Computed values

compound  system  theory  remark  result
amorphous HfO2 film surface with an areal OH density of 6.7/nm²  reaction [C6H5N]H* + Y(MeCp)3 → [C6H5N]Y(MeCp)2* + MeCpH (Y(MeCp)3 = tris(methylcyclopentadienyl)yttrium) at a full inhibitor layer of aniline (bound by aniline + OH* → C6H6N* + H2O; 4.2 per nm²), less one molecule per cell,, lateral cell area 1.19 nm², under 10 Pa of gas  transition-state theory on optB88-vdW//r²SCAN+rVV10  not checked against measurements; an unconfirmed saddle; one patch of a glass that a learned potential made; with estimated vibrations  Arrhenius activation energy of the reaction from the adsorbed state (250 °C) 2.10 eV; log10 of the rate constant of the reaction from the adsorbed state in s⁻¹ (250 °C) -9.1; log10 of the reverse rate constant in s⁻¹ (250 °C) 4.2; log10 of the reaction probability per collision (250 °C) -16.6
methyl-functionalized amorphous SiO2 (model of SiOCH) with 2.8 Si-CH3/nm² and 1.4 OH/nm²  reaction O-H* + Cu(dmap)2 → O-Cu(dmap)* + Hdmap (Cu(dmap)2 = bis(1-dimethylamino-2-propoxo)copper), lateral cell area 1.45 nm², under 10 Pa of gas  transition-state theory on optB88-vdW//r²SCAN+rVV10  r2SCAN+rVV10 missed its lab check on sticking probabilities; one patch of a glass that a learned potential made; the slab may have a lower form  Arrhenius activation energy of the reaction from the adsorbed state (250 °C) 0.49 eV; log10 of the rate constant of the reaction from the adsorbed state in s⁻¹ (250 °C) 8.0; log10 of the reverse rate constant in s⁻¹ (250 °C) 11.5; log10 of the reaction probability per collision (250 °C) 0.0
bare W(110)  reaction WOCl4 → WOCl4* (between the inhibitors) at a full inhibitor layer of butanethiol (bound by BuSH → C4H9S* + ½ H2; 6.1 per nm²), less one molecule per cell,, 1.48 nm² cell, gas at 10 Pa  transition-state theory on r²SCAN+rVV10  not checked against measurements; a lower path may exist; from a constrained structure, not a true saddle; its electronic state is in doubt; the adsorbed precursor is ionized, so this holds only at about one per cell; the inhibitors move aside, over an unknown barrier; the reference layer relaxed to a lower form; the top may be a constrained point on the way into the layer; with estimated vibrations  Arrhenius activation energy of the reaction from the adsorbed state (400 °C) 0.41 eV; log10 of the prefactor of the reaction from the adsorbed state in s⁻¹ (400 °C) 12.2; log10 of the rate constant of the reaction from the adsorbed state in s⁻¹ (400 °C) 9.1
bare Ru(0001)  reaction Ru(tmm)(CO)3 → C7H5O3Ru* + H* (by C-H scission; Ru(tmm)(CO)3 = tricarbonyl(trimethylenemethane)ruthenium) at a full inhibitor layer of imidazole (bound by imidazole → C3H3N2* + ½ H2; 4.4 per nm²), less one molecule per cell,, 1.57 nm² cell, gas at 10 Pa  transition-state theory on r²SCAN+rVV10  not checked against measurements; the top may be a constrained point on the way into the layer; with estimated vibrations  Arrhenius activation energy of the reaction from the adsorbed state (250 °C) 0.54 eV; log10 of the prefactor of the reaction from the adsorbed state in s⁻¹ (250 °C) 12.5; log10 of the rate constant of the reaction from the adsorbed state in s⁻¹ (250 °C) 7.3; log10 of the reverse rate constant in s⁻¹ (250 °C) 5.3; log10 of the reaction probability per collision (250 °C) -3.5
wz-CoO(0001) with 5.7 bridging OH nm⁻², as a model of the native oxide on cobalt  reaction C6H11O* + H2 → C6H12O + H* at a full inhibitor layer of 3-hexyne (bound by hexyne + H* → C6H11*; 2.8 per nm²), lateral cell area 1.40 nm², under 10 Pa of gas  transition-state theory on r²SCAN+rVV10  this method missed its lab check on layers' densities and losses  Arrhenius activation energy of the reaction from the adsorbed state (250 °C) 0.89 eV; log10 of the prefactor of the reaction from the adsorbed state in s⁻¹ (250 °C) 8.5; log10 of the rate constant of the reaction from the adsorbed state in s⁻¹ (250 °C) -0.1; Arrhenius activation energy of desorption of the gaseous product (250 °C) 0.96 eV; log10 of the prefactor of desorption of the gaseous product in s⁻¹ (250 °C) 19.6; log10 of the rate constant of desorption of the gaseous product in s⁻¹ (250 °C) 10.4
clean Rh(111)  reaction Hf(NMe2)4 → C8H23HfN4* + H* (by C-H scission; Hf(NMe2)4 = tetrakis(dimethylamido)hafnium) at a full inhibitor layer of (dimethylamino)trimethylsilane (bound by SiMe3(NMe2) → SiC5H14N* + ½ H2; 2.0 per nm²), lateral cell area 0.99 nm², under 10 Pa of gas  transition-state theory on r²SCAN+rVV10  not checked against measurements; r2SCAN+rVV10's magnetism here may be an artefact; with estimated vibrations  Arrhenius activation energy of the reaction from the adsorbed state (250 °C) 0.62 eV; log10 of the prefactor of the reaction from the adsorbed state in s⁻¹ (250 °C) 8.5; log10 of the rate constant of the reaction from the adsorbed state in s⁻¹ (250 °C) 2.5; log10 of the reverse rate constant in s⁻¹ (250 °C) 8.5; log10 of the reaction probability per collision (250 °C) -7.9
clean Cu(111)  reaction Ru(chd)(CO)3 → Ru(CO)3* + chd* (Ru(chd)(CO)3 = tricarbonyl(1,3-cyclohexadiene)ruthenium) at a full inhibitor layer of aniline (bound by aniline → C6H6N* + ½ H2; 5.4 per nm²), lateral cell area 1.48 nm², under 10 Pa of gas  transition-state theory on optB88-vdW//r²SCAN+rVV10  not checked against measurements; a surface atom is drawn up, over an unknown barrier; from a constrained structure, not a true saddle; with estimated vibrations  Arrhenius activation energy of the reaction from the adsorbed state (250 °C) 3.03 eV; log10 of the rate constant of the reaction from the adsorbed state in s⁻¹ (250 °C) -15.1; log10 of the reaction probability per collision (250 °C) -28.6
amorphous Al2O3 film surface with an areal OH density of 7.2/nm²  reaction O-H* + SiPh(OMe)3 → O-SiPh(OMe)2* + MeOH (SiPh(OMe)3 = trimethoxy(phenyl)silane), lateral cell area 2.22 nm², under 10 Pa of gas  transition-state theory on ωB97M-V//r²SCAN+rVV10  r2SCAN+rVV10 missed its lab check on sticking probabilities; a higher saddle may lie on the way; an unconfirmed saddle; from a constrained structure, not a true saddle; one patch of a glass that a learned potential made; the saddle may be that of another motion; the slab has a lower form  Arrhenius activation energy of the reaction from the adsorbed state (250 °C) 1.16 eV; log10 of the rate constant of the reaction from the adsorbed state in s⁻¹ (250 °C) 0.7; log10 of the reverse rate constant in s⁻¹ (250 °C) 0.8; log10 of the reaction probability per collision (250 °C) -4.2
H-terminated Si(110) (one H per top-layer Si atom)  reaction Si-H* + HfCl4 → Si-Cl* + HfHCl3, lateral cell area 1.25 nm², under 10 Pa of gas  transition-state theory on rev-vdW-DF2//r²SCAN+rVV10  this method missed its lab check on sticking probabilities  Arrhenius activation energy of the reaction from the adsorbed state (250 °C) 1.32 eV; log10 of the rate constant of the reaction from the adsorbed state in s⁻¹ (250 °C) -0.8; log10 of the reverse rate constant in s⁻¹ (250 °C) 9.5; log10 of the reaction probability per collision (250 °C) -14.5
pristine (100) surface of TiN  reaction [C8H17S]* + Mo(CO)6 → [C8H17S]Mo(CO)5* + CO at a full inhibitor layer of 1-octanethiol (bound by OctSH → C8H17S* + ½ H2; 5.6 per nm²), less one molecule per cell,, lateral cell area 1.78 nm², under 10 Pa of gas  transition-state theory on r²SCAN+rVV10  not checked against measurements; from a constrained structure, not a true saddle; its electronic state is in doubt; the reference layer relaxed to a lower form; with estimated vibrations  Arrhenius activation energy of the reaction from the adsorbed state (250 °C) 3.03 eV; log10 of the prefactor of the reaction from the adsorbed state in s⁻¹ (250 °C) 10.6; log10 of the rate constant of the reaction from the adsorbed state in s⁻¹ (250 °C) -18.6
amorphous MoO3, OH coverage 4.1 nm⁻² (native MoOx model)  reaction Mo(MeCp)(CO)2(NO) → Mo(MeCp)(CO)(NO)* + CO (Mo(MeCp)(CO)2(NO) = dicarbonyl(methylcyclopentadienyl)(nitrosyl)molybdenum), lateral cell area 1.46 nm², under 10 Pa of gas  transition-state theory on rev-vdW-DF2//r²SCAN+rVV10  this method missed its lab check on sticking probabilities; an upper limit; from a constrained structure, not a true saddle; one patch of a glass that a learned potential made; with estimated vibrations  Arrhenius activation energy of the reaction from the adsorbed state (250 °C) 0.61 eV; log10 of the rate constant of the reaction from the adsorbed state in s⁻¹ (250 °C) 6.0; log10 of the reaction probability per collision (250 °C) -5.5
bare Mo(110)  reaction Ta(NtBu)(NMe2)3 → C10H26N4Ta* + H* (by C-H scission; Ta(NtBu)(NMe2)3 = (tert-butylimido)tris(dimethylamido)tantalum) at a full inhibitor layer of butanethiol (bound by BuSH → C4H9S* + ½ H2; 5.9 per nm²), less one molecule per cell,, 1.54 nm² cell, gas at 10 Pa  transition-state theory on r²SCAN+rVV10  not checked against measurements; from a constrained structure, not a true saddle; its electronic state is in doubt; with estimated vibrations  Arrhenius activation energy of the reaction from the adsorbed state (250 °C) 3.11 eV; log10 of the prefactor of the reaction from the adsorbed state in s⁻¹ (250 °C) 9.7; log10 of the rate constant of the reaction from the adsorbed state in s⁻¹ (250 °C) -20.3
amorphous Si3N4 film surface with NH2 and NH site densities of 4.3 and 4.3 nm⁻², respectively  reaction N-H* + Hf(NMe2)4 → N-Hf(NMe2)3* + HNMe2 (Hf(NMe2)4 = tetrakis(dimethylamido)hafnium) at a full inhibitor layer of pinacolborane (bound by HBpin + H* → BC6H12O2* + H2; 1.7 per nm²), lateral cell area 1.16 nm², under 10 Pa of gas  transition-state theory on HSE06-D3(BJ)//r²SCAN+rVV10  not checked against measurements; its edge-sharing tetrahedra may be unusually reactive; one patch of a glass that a learned potential made; the slab has a lower form; with estimated vibrations  Arrhenius activation energy of the reaction from the adsorbed state (250 °C) 1.46 eV; log10 of the rate constant of the reaction from the adsorbed state in s⁻¹ (250 °C) -7.1; log10 of the reverse rate constant in s⁻¹ (250 °C) 10.5; log10 of the reaction probability per collision (250 °C) -18.7
Ge(100)-(2×1):H with one H per dimer atom  reaction Ge-H* + Si2H6 → Ge-SiH2(SiH3)* + H2, lateral cell area 1.28 nm², under 10 Pa of gas  transition-state theory on ωB97M-V//r²SCAN+rVV10  r2SCAN+rVV10 missed its lab check on sticking probabilities; other bonds change too  Arrhenius activation energy of the reaction from the adsorbed state (250 °C) 2.28 eV; log10 of the rate constant of the reaction from the adsorbed state in s⁻¹ (250 °C) -8.8; log10 of the reverse rate constant in s⁻¹ (250 °C) -11.1; log10 of the reaction probability per collision (250 °C) -20.5